Calculations on a sheet of Sb2Te3 (P-3m1) (3 layers) with r2SCAN+D3(BJ) yield an ionization potential of 4.77 eV.
With WC, we obtain for the (11-20) surface of In5NP3As (R3m) (8.1 Å film) an ionization potential of 5.15 eV.